H2SO5(aq) oxidation of the Si–C bond of the SiC or SiCO cluster model SiF3–CH2SiH3, 3 additional explicit water molecules, 1 M preassociated etchant, stepwise oxidation | PBE0-D3(BJ)/SMD//B3LYP-D4 (remark: this method missed its lab check; in ωB97M-V/SMD it lies below a neighboring minimum, so is no barrier from that side) | Gibbs energy of the first transition state relative to the separated reactants (Si-O forms and H transfer, 25 °C): 60.8 kJ/mol
(Mg, Ti) co-doped layered hexagonal GaN with 8.33% Mg and 8.33% Ti on the cation sites, layers held flat, on a wurtzite-phase (0001) template at +2% epitaxial strain, single quasirandom Ga40Mg4Ti4N48 supercell | r2SCAN+rVV10 (remark: not checked against measurements) | energy relative to the wurtzite film: 355.1 meV per formula unit
ZrC (Fm-3m), Pt migration by the vacancy mechanism, on C's site, paired with a vacancy of C | r²SCAN (remark: this method missed its lab check) | activation energy of diffusion at a fixed vacancy concentration: 3.29 eV
ScAl (Pm-3m, #221), calcium impurity atoms dissolved, chemical potentials bounded by the elemental phases or spontaneous vacancy formation, competing compounds not considered | PBEsol on r2SCAN geometries (remark: the same calculation in r2SCAN missed its lab check; this route is in doubt) | equilibrium activation energy of diffusion by Sc vacancies, from its most stable site (Sc-rich): 2.97 eV | equilibrium activation energy of diffusion by Al vacancies, from its most stable site (Sc-rich): 3.58 eV | equilibrium activation energy of diffusion by Sc vacancies, from its most stable site (Al-rich): 2.03 eV | equilibrium activation energy of diffusion by Al vacancies, from its most stable site (Al-rich): 6.38 eV
ferroelectric orthorhombic HfO2, Y atom occupying a Hf lattice site, charge 0, spin 1/2, about C1 symmetry, nucleus: Hf with 7 O at 2.03 to 2.25 Å, 2.25 Å from the atom with the most spin | HSE (remark: a lower, rearranged state exists; the defect's images may have set the spin's place; the electron may be partly the host's own; the isotropic part lacks core polarization) | isotropic ¹⁷⁷Hf hyperfine coupling a: -9.04 MHz | axial ¹⁷⁷Hf hyperfine coupling b (A∥ = a + 2b): 0.30 MHz
an antiparallel bilayer of CdBr2 in AbC AcB stacking, sites lettered from the bottom, anions in capitals | HSE06-D3(BJ) on r2SCAN+rVV10 geometries (remark: not checked against measurements) | electrostatic potential step (vacuum above minus below): -5.8 mV
zinc-blende GaP (F-43m), Sn on P's site, net spin 1 μB at charge 0 and 0 μB at charge -1 | HSE (remark: such values missed their lab check) | relaxation energy (charge 0, from the geometry of charge -1): 0.20 eV | Huang Rhys factor (charge 0, from the geometry of charge -1): 9.6 | effective phonon energy (charge 0, along the 0/-1 configuration coordinate): 20 meV | relaxation energy (charge -1, from the geometry of charge 0): 0.26 eV | Huang Rhys factor (charge -1, from the geometry of charge 0): 11 | effective phonon energy (charge -1, along the 0/-1 configuration coordinate): 24 meV
Si3H8 adsorbed on Si-terminated NbSi2(10-12) precovered with 5.2 I per nm², surface cell area 1.53 nm² | optB88-vdW//rev-vdW-DF2 (remark: the same calculation in rev-vdW-DF2 missed its lab check on clean surfaces; an adsorbed state may be short-lived; it may split as it lands; it binds differently on the clean surface) | change in adsorption energy from the clean surface (positive if weaker): 0.43 eV